With r²SCAN, we obtain for the point defect Rh_Ga^{0} in Ga6RhY2 [P-3, No. 147] (27 atoms/cell) a DOS near EF (about ±0.4 eV) of 0.480 states/eV per atom. With r2SCAN+D3(BJ)-ATM, we obtain for Ag2CuAl [C2/m] a DOS near EF (about ±0.4 eV) of 0.296 states/eV per atom. With HSEsol, we obtain for MoRu6W [P-3m1, No. 164] a DOS near EF (about ±0.4 eV) of 0.800 states/eV per atom. Calculations on the point defect Cs_Ba in BaBiPt [P-6m2, No. 187] (1 out of 8) with HSE06 yield a DOS near EF (about ±0.4 eV) of 0.489 states/eV per atom. Calculations on Si substituting for Ge in Zr3RuAl3Ge2 [P31m] (1 in 6) with HSE06 yield a DOS near EF (about ±0.4 eV) of 0.387 states/eV per atom. With PBEsol, we obtain for the point defect Pt_Y^{0} in Au2PtY [I-4m2, No. 119] (36 atoms/cell) a DOS near EF (about ±0.4 eV) of 0.360 states/eV per atom. Calculations on Mg3Zn2 [C2/m, No. 12] with HISS yield a DOS near EF (about ±0.4 eV) of 0.252 states/eV per atom. Calculations on the point defect Mn_Mg in CuMg3Y2 [P6_3/mmc, No. 194] (Mn doping level: 16.7%) with optB86b-vdW yield a DOS near EF (about ±0.4 eV) of 1.040 states/eV per atom, a spin polarization ratio near the Fermi energy of -18.04 %, a total magnetic moment per cell of 2.564 μ_B and a maximum spin magnetic moment on a single atom of 3.289 μ_B.